Simulation summary

compound; system; functional; remark; minimum bond distance r_min(Ga–O) [Å]; d_max(Ga–O) [Å]; Ga–O bond length to the adsorbate [Å]
amorphous InGaZnO4 with 6.9 OH per nm²; "surface Ga atom (bonded to 3 O, and to O of the adsorbate; 1.1 Å below the adsorbate-free surface's top heavy atom) beside the adsorbed product of the step O-GaEt2* + H2O → O-GaEt(OH)* + C2H6 (earlier: GaEt3 binds at O-H and loses Et as C2H6), coverage 0.86 per nm²"; r2SCAN+rVV10; "one small patch, and a learned potential made the glass; the surface is metastable, as it has a lower form; the product may have lower forms"; 1.82; 1.87; 1.91